First-principles data

SiO2/Si0.5Ge0.5(001) strained to Si, O atom (bonded to 2 Si at 1.63 to 1.66 Å with an angle of 130°; 3.4 Å from the defect's centre; 0.8 Å into the amorphous SiO2 from the interface) at a Si dangling bond (backed by two Si and one Ge) (charge 0; spin moment 1 μB; 0.8 Å into the Si0.5Ge0.5 from the interface) in a stack / HSE06 (remark: one small model of the interface; the alloy is an ordered stand-in) / ground-state intrinsic atomic orbital (IAO) charge on the oxygen atom: -0.89 e
SiCl2CH2CHCH2* fragmentation step giving CH2CHCH2* + SiCl2* on a NiSi(111) slab with an Ni/Si mixed termination / r2SCAN+rVV10//rev-vdW-DF2 (remark: the same calculation in rev-vdW-DF2 missed its lab check; the saddle has no imaginary mode on a rigid slab) / forward barrier Ea,fwd, referenced to the adsorbed reactant: 1.38 eV
a-In2O3, O atom (bonded to 3 In; 2.96 Å from the defect) at an O vacancy holding one H (charge +1; as H on metal; the missing O was bonded to 4 In; nearest metals In at 2.2 Å, In at 2.2 Å, In at 2.4 Å, In at 2.6 Å and In at 3.6 Å) / r2SCAN (remark: such values missed their lab check; a learned potential made the glass; includes a lasting rearrangement of the glass) / ¹⁷O quadrupole coupling constant (C_Q): 3.03 MHz / quadrupolar asymmetry parameter ηQ: 0.59
amorphous SiO2 with 4.1 OH per nm², dicarbonyl(cyclopentadienyl)(ethyl)ruthenium adsorbed on a full inhibitor layer of (dimethylamino)trimethylsilane (bound by SiMe3(NMe2) + H* → SiC3H9* + C2H7N; 2.8 per nm²), 1.45 nm² cell / r2SCAN+rVV10 (remark: one patch of a glass that a learned potential made; the slab has a lower form) / nearest molecule-to-inhibitor H-H distance: 2.24 Å / Ru height of the precursor above the pristine layer's top heavy atom: 1.0 Å / net charge of the adsorbed molecule by Bader charge analysis: -0.01 e
aqueous cleavage of the Si-O bond of Si-OH at a corner of the cage Si4O6, whose other corners bear H (a cluster model of SiO2) by H3PO4, 3 further explicit waters, etchant at 1 mol/L, an alternative to the lowest path found, associative path / PBE0-D3(BJ)/SMD//B3LYP-D4 (remark: this method missed its lab check) / ΔG‡ at 25 °C (maximum rise in G from the reactants or any prior minimum): 51.0 kJ/mol
a-InGaZnO4, Ga atom (bonded to 5 O; 3.52 Å from the defect) at interstitial H (charge -1; as a hydroxyl; nearest metals Zn at 2.6 Å, Zn at 2.7 Å, In at 2.7 Å, In at 2.9 Å and Zn at 3.4 Å) / HSE06 on r2SCAN geometries (remark: such values missed their lab check; a learned potential made the glass; it may ionize in a larger cell; metals trap two of the electrons, and in HSE06 such forms are almost never as stable as charge +1) / ⁷¹Ga QCC (C_Q): 17.2 MHz
CHCHO/Ru(10-11) / r2SCAN+rVV10//rev-vdW-DF2 (remark: the same calculation in rev-vdW-DF2 missed its lab check) / E_f [CH4(g)/H2O(g)/H2(g) reference]: 1.53 eV
bare C54-phase TiSi2(001), reaction MoO2Cl2 → MoOCl2* + O* at a full inhibitor layer of 3-hexyne (bound by hexyne → C6H9* + H*; 2.6 per nm²), 1.57 nm² cell, gas at 10 Pa / transition-state theory on rev-vdW-DF2//r2SCAN+rVV10 (remark: not checked against measurements; from a constrained structure, not a true saddle; its electronic state is in doubt; the product can fall back, so it assumes a further step that takes 1 s; the slab has a lower form; with estimated vibrations) / log10 of the net turnover frequency in s⁻¹ at 250 °C, neglecting competing reactions: -7.9 / log10 of the net turnover frequency in s⁻¹ at 400 °C, neglecting competing reactions: -5.9 / log10 of the net turnover frequency in s⁻¹ at 550 °C, neglecting competing reactions: -4.6
electron-attachment-induced fragmentation of vapor-phase CHFI2 into CFI2⁻ and neutral H / B2GP-PLYP-D3(BJ)//ωB97X-D3(BJ) (remark: not checked against measurements) / thermochemical threshold at 0 K: 1.51 eV
CH3CH(CH3)CH3 adsorbed on Mo/N-terminated β-Mo2N(001) / r2SCAN+rVV10//rev-vdW-DF2 (remark: the same calculation in rev-vdW-DF2 missed its lab check on binding energies) / adsorption free energy in the harmonic approximation at 200 °C and 10 Pa: 0.44 eV / adsorption free energy in the harmonic approximation at 300 °C and 10 Pa: 0.67 eV / adsorption free energy in the harmonic approximation at 400 °C and 10 Pa: 0.89 eV
cyclo[CH2CH2CH2CH2CH2CH2CHCH] adsorbed on Al-terminated θ-CuAl2(001) / detailed balance with unit sticking on rev-vdW-DF2 (remark: this method missed its lab check on binding energies) / log10(kd/s⁻¹) for desorption at 200 °C: 5.7 / log10(kd/s⁻¹) for desorption at 300 °C: 7.9 / log10(kd/s⁻¹) for desorption at 400 °C: 9.3
Y,Ga-codoped polar orthorhombic (Pca2_1) Hf0.5Zr0.5O2 with Y on 6.25% and Ga on 6.25% of the cation sites and compensating vacancies on 3.12% of the O sites, stress-free, one quasi-random Hf14Zr14Y2Ga2O62 cell, uniform polarization reversal with oxygen crossing the cation planes, through Pbcm / PBEsol (remark: not checked against measurements) / energy barrier for polarization reversal: 143.3 meV per formula unit / total energy change on polarization reversal with the dopant configuration frozen: 45.2 meV per formula unit / Ps = ΔP/2 along the c axis: 70.8 μC cm⁻²